First-principles data

Crystal & Symmetry & Case & Method & d_NN(V–S) at q = +1 [angstrom] & Displacement of V from the lattice site in charge state +1 [angstrom] & d_NN(V–S) at q = 0 [angstrom] & Displacement of V from the lattice site in charge state 0 [angstrom] \\
\hline
ordered GeSe₀.₇₅S₀.₂₅ & P-1 & vanadium replacing Ge, ordered alloy, Wyckoff 2i, site coordination 1 S + 2 Se, d_avg = 2.53 Å & r2SCAN+rVV10 & 2.41 & 0.68 & 2.46 & 0.74 \\